With PBEsol on r²SCAN geometries, we obtain for the recoil ejection of Si from the surface of Si(100)-(2×1), with one Br on each dimer atom (kick along the outward normal to the Si atom, which has 4 Si-Si bonds to the surface and lies 3.31 Å below the highest atom, 1.18 nm² cell at 0 K) (remark: the same calculation in r2SCAN missed its lab check on differences between elements' cohesive energies) a single-point removal energy of neutral Si with no geometry optimization of 8.93 eV. With HSE, we obtain for an Au-on-Si substitution in 4H-SiC (4H polytype, charge -2, spin 1/2, on the hexagonal site of Si, about Cs symmetry, nucleus: C with 4 Si at 1.87 to 1.90 Å, 4.79 Å from the atom with the most spin, mean of 4 alike) an isotropic ¹³C hyperfine coupling constant of 4.76 MHz, an anisotropic ¹³C HFC A_aniso (A∥ = A_iso + 2A_aniso) of 1.18 MHz, a N↑ − N↓ in the atom's Voronoi cell of 0.010 electrons, a s contribution to the site's PAW-sphere spin magnetisation of 0.001 electrons and a PAW-sphere p spin population of the atom of 0.005 electrons. Calculations on a defect pair of a P-on-Si substitution and an Al-on-Si substitution in sinoite (Si2N2O) (charge -1, spin 1/2, about C1 symmetry, nucleus: P with 1 O at 1.61 Å and 3 N at 1.71 to 1.89 Å, part of the defect and with the most spin) with HSE (remark: this charge is never the stable one) yield a N↑ − N↓ in the atom's Voronoi cell of 0.441 electrons, a s contribution to the site's PAW-sphere spin magnetisation of 0.126 electrons, a PAW-sphere p spin population of the atom of 0.149 electrons and a d contribution to the site's PAW-sphere spin magnetisation of 0.036 electrons. With HSE06 on r²SCAN geometries, we obtain for CdTe (F-43m) with I on 3.12% of the Te sites (4.5×10²⁰ cm⁻³) (periodic array of neutral dopants, at the undoped r2SCAN+rVV10 lattice, no spin-orbit coupling) (remark: not checked against measurements; the sampled k-points may miss some valleys) an EF − EC (undoped host with the same number of electrons in jellium) of 1.051 eV. With LC-ωPBE-D3(BJ)/SMD//B3LYP-D4, we obtain for aqueous-phase rupture of the Si–H bond of SiF3-H by the OH⁻ anion, with the N(CH3)4⁺ cation (microsolvated by 3 additional H2O, c(preassociated etchant) = 1 mol/L, associative path) (remark: this method missed its lab check; no saddle was found, so a constrained structure stands in for it) a G(TS1) − G(separated reactants) for Si–O formation at 25 °C of 28.4 kJ mol⁻¹. Calculations on Pd diffusion via vacancies in RuAl [Pm-3m] (begun from Pd on an Al site and an Al vacancy, lowest pair configuration with Pd relocated to an Ru site) with optB86b-vdW on r²SCAN geometries (remark: not checked against measurements; a structure wasn't relaxed in its final electronic state; a lower, disordered structure isn't counted; the vacancy wasn't relaxed in its final electronic state) yield a solute–vacancy binding enthalpy at 0 K (positive when the pair is bound) of 0.41 eV. Calculations on the gas-phase protolysis MgCp2 + HCOOH → Mg(HCOO)Cp + CpH with transition-state theory with Eckart tunneling on ωB97M-V//ωB97X-D3(BJ) (remark: this method missed its lab check on rates; overstated, as the saddle lies below the reactants) yield a high-pressure-limit log₁₀(reaction efficiency per collision) at 100 °C of -2.7, a high-pressure-limit log₁₀(reaction efficiency per collision) at 200 °C of -3.2, a high-pressure-limit log₁₀(reaction efficiency per collision) at 300 °C of -3.5 and a high-pressure-limit log₁₀(reaction efficiency per collision) at 400 °C of -3.6. Calculations on Os on Ga's site in wurtzite GaN [P63mc] (in its lowest form at each charge) with HSEsol (remark: not checked against measurements) yield a trap level Et − Ev (2+/1+) of 0.97 eV, a dε(+2/+1)/dP, referenced to the VBM of -8 meV/GPa and a pressure coefficient of EC − ε(+2/+1) of 45 meV/GPa. With ωB97X-D3(BJ), we obtain for an intermediate of the gas-phase ligand exchange TaCp(CO)4 + AlCl3 → TaCl(CO)4 + AlCpCl2 (singlet state, old and new bonds both present) a ΔS with respect to the free reactants at 298 K and 1 bar of -185.4 J/(mol K), a length of the additional Ta-Cl bond between the two reactants of 2.67 Å, a Mayer bond index of the additional Ta–Cl bond joining the two reactants of 0.35 and a Hirshfeld partial charge summed over the first reactant's atoms of 0.01 e. With PBEsol on HSE06 geometries, we obtain for a defect pair of the O vacancy and a La-on-Zr substitution in zircon (ZrSiO4) (charge -2, spin 1/2, about Cs symmetry, nucleus: Si with 3 O at 1.69 to 1.72 Å, 3.03 Å from the atom with the most spin) (remark: the isotropic part lacks core polarization) a ²⁹Si isotropic hyperfine coupling constant of -101 MHz and a silicon-29 dipolar hyperfine coupling constant (A∥ − A_iso)/2 of -6.54 MHz. Calculations on an In atom (bonded to 6 O; to 5 O without the defect; 3.61 Å from the defect) at interstitial H (charge -1; as H on metal; nearest metals Ga at 1.6 Å, In at 2.4 Å, In at 3.1 Å, In at 3.3 Å and Ga at 3.6 Å) in amorphous ternary oxide containing indium and gallium in a mole ratio of 3 to 1 with HSE06 on r²SCAN geometries (remark: such values missed their lab check, which had only other elements; a learned potential made the glass; usually not the lowest form at this charge; includes a lasting rearrangement of the glass) yield a C_Q(¹¹⁵In) of 226 MHz. Calculations on the reaction B-O + HBr → B-Br + H-O of one molecule with one B-O bond in borophosphosilicate glass with three B and two P to 14 Si (modelled as Si28B6P4O75) (at one 1.38 Å bond picked for a low transition state, with the attacked B bonded to 3 O, and the leaving O to 1 B and 1 Si at an angle of 127° to the bond) with transition-state theory on r²SCAN+rVV10 (remark: not checked against measurements; the glass is a bond-switching model; may be several orders of magnitude too high; no tunnelling or back reaction) yield a log10(k/s⁻¹) at 25 °C, with the molecule already next to the bond of -8.1 and a reaction rate per bond at 25 °C in equilibrium with a gas reservoir at 1 bar (log10 of the value in s⁻¹) of -8.1. With HSE06 ΔSCF on r²SCAN+rVV10 geometries, we obtain for a Si atom (in SiH3; bonded to 3 H, and to Ge of the surface) of the adsorbed product of the step SiH3(NiPr2) → SiH3* + NiPr2* on clean Ge(100)-p(2×2) with buckled dimers (θ = 0.78 nm⁻²) (remark: not checked against measurements; the product may have lower forms) a Si 2p3/2 core-level shift (CLS) referenced to Si coordinated by 3 H and N in gas-phase SiH3(NiPr2) of -1.73 eV. Calculations on the reaction H(g) + Cl* → HCl(g) (abstraction by a radical) at a surface C atom on otherwise H-terminated diamond (110) surface (neighbouring C site occupied by H, cell area 1.07 nm²) with HSE06-D3(BJ)//r²SCAN+rVV10 (remark: r2SCAN+rVV10 missed its lab check on barriers; no saddle was found) yield a ΔE‡_overall, largest rise from any state to a subsequent one, desorption step included of 0.20 eV. Calculations on aqueous-phase [Zr(C6H10NO4)(OH)(H2O)2] (capped octahedral, singlet, ligand bound by 2 alcohol O, 1 amine N and 1 carboxyl O; ligand, in any protonation state: bicinate) with B3LYP-D4/C-PCM with no outer waters yield a bond distance d(O–H) for the H with the most positive atomic charge of 0.971 Å, a ZPE of 604.5 kJ mol⁻¹ and a CN_Zr of 7. With r²SCAN, we obtain for an O atom (bonded to 4 Ga; to 3 Ga without the defect; 2.53 Å from the defect) at an O vacancy with one H 2.4 Å away (charge -1; as H on metal; the missing O was bonded to 3 Ga; the metals nearest to the vacant site are Ga at 1.5 Å, Ga at 1.7 Å, Ga at 2.1 Å, Ga at 3.1 Å and Zn at 3.4 Å) in amorphous ternary oxide containing gallium and zinc in a mole ratio of 5 to 1 (remark: such values missed their lab check; a learned potential made the glass; metals trap two of the electrons) an electric quadrupole coupling constant C_Q of the O-17 nucleus of 1.62 MHz and a quadrupole asymmetry parameter η of 0.85. With HSE, we obtain for a defect pair of a N-on-O substitution and a Ga-on-In substitution in bixbyite In2O3 (charge 0, spin 1/2, on the In site with 6 O at a mean 2.19 Å, about C1 symmetry, nucleus: In with 5 O at 2.17 to 2.21 Å and 1 N at 2.25 Å, 2.25 Å from the atom with the most spin) (remark: the isotropic part lacks core polarization) an A_iso(¹¹⁵In) of -148 MHz and a ¹¹⁵In anisotropic HF coupling A_aniso (A∥ = A_iso + 2A_aniso) of 2.64 MHz. With r²SCAN ΔSCF, we obtain for an N atom (bonded to 3 Ti at 2.13 to 2.16 Å and 2 Zr at 2.17 to 2.28 Å; 2.9 Å from the defect's centre; 1.3 Å outside the electrode's outer plane that the polarization points towards) at F on O's site (1.1 Å outside the electrode's outer plane that the polarization points towards) in a stack of TiN(111)/Hf0.5Zr0.5O2/TiN(111) heterostructure with an orthorhombic Hf0.5Zr0.5O2 layer (remark: atoms' shifts narrowly missed their lab check; one small model of the interface; includes a wider rearrangement of the stack; atoms move off their sites; the stack's own moments are left out) a N 1s BE (vs. EF, calibrated to one measured line) of 396.85 eV and a N 1s core-level shift relative to the mean binding energy inside the defect-free electrode of -0.21 eV. With r²SCAN, we obtain for an O atom (bonded to 2 Ga and 1 Zn; 3.10 Å from the defect) at interstitial H (charge +1; as a hydroxyl; nearest metals Ga at 2.5 Å, In at 2.5 Å, Ga at 2.8 Å, Zn at 2.9 Å and In at 2.9 Å) in amorphous In-Ga-Zn oxide (In:Ga:Zn = 2:1:3) (remark: such values missed their lab check; a learned potential made the glass) an electric quadrupole coupling constant C_Q of the O-17 nucleus of 5.88 MHz and a quadrupole asymmetry parameter η of 0.39. Calculations on the reaction OH(surface) + HBr(g) → Br(surface) + H2O(g) on surface obtained from hydroxylated MgO(111) (13.1 bridging OH per nm²) by 13.1 OH-to-Br substitutions per nm² (surface area of 0.92 nm² per cell) with rev-vdW-DF2//r²SCAN+rVV10 (remark: not checked against measurements; a rebuilt layer, which a real surface needn't reach) yield an integral reaction energy at this coverage, averaged from zero coverage of 0.33 eV and a mean energy of reaction for raising the coverage from 9.8 per nm² to this value of 0.33 eV. Calculations on one CO2 molecule in TiSi2O6 glass (solute at rest in its lowest-energy site in one amorphous cell, centred 3.13 Å from the nearest atom of the solute-free host, minimum solute–host separation r(O–Ti) = 2.54 Å) with r²SCAN+rVV10 (remark: a learned potential made the glass; for the intact gas, which may also react with the glass) yield a net Bader charge on the molecule of -0.01 e, a greatest distance between bonded atoms of the molecule of 1.170 Å, a largest single-atom displacement of the glass network of 0.09 Å and an E_strain (glass) of 0.04 eV. With r²SCAN with semicore states, we obtain for an O atom (bonded to 4 In at 2.16 to 2.40 Å) in amorphous In-Zn oxide (In:Zn = 5:1) (defect-free, quenched sample 5) (remark: such values missed their lab check; a learned potential made the glass) an electric quadrupole coupling constant C_Q of the O-17 nucleus of 2.80 MHz. Calculations on the band of the symmetric Ru-Si stretch of Si bonded to three Ru (one mode per cell) at the reacting site after the step SiH2Cl* → SiH2* + Cl* (earlier: SiH2Cl2 dissociates at its bond to Cl) on uncovered (0001) face of ruthenium (in-plane cell area of 1.0 nm²) with rev-vdW-DF2 (remark: two H had left the Si atom beforehand, which the equation doesn't show; the product may have lower forms) yield a mean bond distance of the stretching bonds of 2.368 Å. Calculations on the product complex of the gas-phase reaction Ti(N(CH3)2)4 + SiH3NHSiH3 → Ti(N(SiH3)2)(N(CH3)2)3 + HN(CH3)2 (singlet; second reactant: a molecular model of an imide bridge; surface modeled: silicon nitride) with ωB97X-D3(BJ) yield a r_H–N (bond formed during the reaction) of 1.01 Å and a Mayer bond order of the new H–N bond made by the reaction of 0.93. With rev-vdW-DF2, we obtain for an ordered monolayer of the carboxylic acid C13H26O2 (R-COOH → RCOO* + ½ H2, R = dodecyl) on bare Mo2N(001) in its β phase (Γ = 5.54 molecules nm⁻², 1/cell) (remark: r2SCAN+rVV10's magnetism here may be an artefact) a number of tail bonds in the gauche conformation of 0 per cell, a ⟨N_bonds⟩ (molecule–surface) of 2 per molecule and a mean O_ads–Mo_surf bond length of 2.10 Å. With B3LYP-D4/C-PCM with no outer waters, we obtain for aqueous-phase [Pd(C2H3O2)2(H2O)2] (square planar, singlet, ligand bound by 2 carboxyl O; ligand, in any protonation state: acetate) a bond distance d(O–H) for the H with the most positive atomic charge of 0.973 Å, a ZPE of 400.9 kJ mol⁻¹ and a CN_Pd of 4. Calculations on C on Al's site next to a vacancy of O in α-Al2O3 [R-3c] (net spin 2 μB at charge -1 and 1 μB at charge -2) with HISS (remark: the same atoms are lower as another defect; it has rearranged away from the named sites; this method missed its lab check) yield a trap level Et − Ev (1-/2-) of 5.30 eV and a trap depth Ec − Et (1-/2-) of 4.14 eV. Calculations on cleavage along the (100) plane of GeO2 [P42/mnm] (rutile phase, oxygen termination on both faces, cut through a 0.50 Å interlayer gap) with r²SCAN yield a traction at a rigid opening displacement of 0.15 Å of 19.9 GPa, a traction at a rigid opening displacement of 0.3 Å of 28.7 GPa, a traction at a rigid opening displacement of 0.45 Å of 30.1 GPa, a traction at a rigid opening displacement of 0.6 Å of 28.9 GPa, a traction at a rigid opening displacement of 0.8 Å of 23.8 GPa and a traction at a rigid opening displacement of 1.05 Å of 17.0 GPa. Calculations on a 6-atom Mg cluster on Mo(110) (unreacted with the surface) with r²SCAN+rVV10 (remark: this method missed its lab check; a larger cell may hold a lower, longer shape) yield an E_upright/heaped − E_flat of 1.53 eV. With RPBE//rev-vdW-DF2, we obtain for Rh(CH2CHCH2) adsorbed on Rh(100) (remark: the same calculation in rev-vdW-DF2 missed its lab check) an E_form (ref. Rh(s), CH4(g), H2(g)) of 3.48 eV. Calculations on a random distribution of Si on the Zr sublattice of ZrSi2 [Cmcm] (c = 5.9/100 per lattice site, or 18% relative to Zr sites only) with GGA-PBEsol (remark: many defects may have changed form on relaxing; not fully relaxed) yield an RMS atomic displacement from lattice sites of 0.27 Å and an ε_max, largest principal strain against the volume-matched perfect crystal, in any cell, ±2 pp of 1.6 %. With LAK on r²SCAN geometries, we obtain for a Ga atom (bonded to 4 O at 1.82 to 1.91 Å) in a-InGaZnO (In:Ga:Zn = 5:1:6) (defect-free, melt-quenched sample 7) (remark: such values missed their lab check; a learned potential made the glass) a gallium-71 quadrupolar coupling C_Q of -16.3 MHz.